First-principles data

Cd4MnS5 (R3m) | r²SCAN+rVV10 | in-plane electron effective mass m*ab 0.20 m₀ | electron effective mass along c 0.22 m₀
formic acid (CH2O2) (Pna21) | r²SCAN+rVV10 | electron effective mass along c 2.3 m₀ | effective mass of electrons along the crystallographic b axis 3.3 m₀ | me*[100] 4.6 m₀